First-principles data

We ran rev-vdW-DF2 on an ordered monolayer of the alkyne C12H5F17 (R-C≡CH → RCC* + ½ H2, R = 1H,1H,2H,2H-perfluorodecyl) on clean Ni(111) (2.75 × 10¹⁴ molecules/cm², 1 per cell) (remark: this kind of calculation missed its lab check; such tilts were far too large) and found that its tilt angle of the tails relative to the surface normal is 42 degrees.

When dissociation of adsorbed SiH₂I₂ into SiH₂I* and I* on Si-terminated MoSi₂(112) (tetragonal phase) bearing 9.7 CO per nm² (cell cross-section 1.24 nm^2) is calculated with harmonic transition-state theory on optB88-vdW//rev-vdW-DF2 (remark: the same calculation in rev-vdW-DF2 missed its lab check on clean surfaces' barriers; the layer has a lower arrangement that the search missed; the barrier may be too high, as the path starts above the reactants' lowest state; the surface itself rearranges; counts from the reactant's rearranged layer; the top may be too high, as its layer is in a higher form than the reactant's; may include a further rebuilding of the surface), the log10 of the reactive sticking coefficient at 300 °C, neglecting site blocking by the layer is -16.0.

When W (Pm-3n) (A15 structure, in tension along [111], other stresses relaxed) is calculated with r2SCAN meta-GGA, the lowest phonon frequency at 15% tensile strain (small-supercell wavevectors, translational modes excluded, negative if imaginary) is 1.68 THz.

We ran r2SCAN-D4//ωB97X-D3(BJ) on the protolytic elimination of HCl from RuCl₂(CO)₃ + HI to form RuClI(CO)₃ in the gas phase (remark: the same calculation in ωB97M-V missed its lab check on activation energies; the saddle lies below the separated products) and found that its 298 K activation enthalpy for the singlet channel measured from the separated-reactant asymptote is -67.4 kJ mol⁻¹.

We ran B3LYP-D4/C-PCM on the first transition state in the aqueous cleavage of the Si-H bond of Si(SiH3)3-H (a cluster model of silicon) by F⁻ (4 further explicit waters, etchant at 1 mol/L, associative path; at this point: Si-F forms) and found that its Si–H_LG distance (LG: leaving group) is 1.487 Å, its magnitude of the imaginary wavenumber is 75 cm⁻¹, its r(Si–F, forming) is 2.098 Å and its forming bond–leaving group bond angle is 82 degrees.

When a ferroelectric Pca2_1 ZrO₂(001) film sandwiched between Ti-terminated TiN(111) electrodes under short-circuit conditions (8 cation planes thick, rock-salt TiN strained to fit the film, abrupt single-domain model, polarization counted from cubic fluorite, with 1/2 F added for each outermost cation at its top interface, at the top electrode) is calculated with r2SCAN+rVV10 (remark: this method missed its lab check; a band edge is near the Fermi level in r2SCAN+rVV10, so carriers may spill into the film; includes any change in the interface's bonding), the screening length λ_eff is -0.007 Å.

We ran rev-vdW-DF2 on the reaction H2* + Br* → HBr* + H* on Al-terminated D023-ZrAl3(110) (remark: the saddle has no imaginary mode on a rigid slab) and found that its stretched H–H distance of the dissociating bond in the transition state is 1.73 Å, its d_TS(H-Br), forming bond is 1.47 Å, its net charge on the adsorbate at the saddle point (Bader partitioning) is -0.82 e and its zero-point vibrational energy correction to the forward reaction barrier is -0.01 eV.

When an In atom (bonded to 6 O; 3.48 Å from the defect) at an O vacancy holding two H (charge 0; as two H on metals; the missing O was bonded to 1 In and 2 Ga; nearest metals Ga at 2.0 Å, In at 2.1 Å, Ga at 2.5 Å, In at 3.0 Å and Ga at 3.4 Å) in amorphous indium gallium zinc oxide with an atomic ratio of In:Ga:Zn = 2:3:1 is calculated with r2SCAN meta-GGA (remark: such values missed their lab check, which had only other elements; a learned potential made the glass; the sign means little, as η is near 1), the nuclear quadrupole interaction constant C_Q(¹¹⁵In) is 203 MHz and the electric-field-gradient (EFG) asymmetry η is 0.98.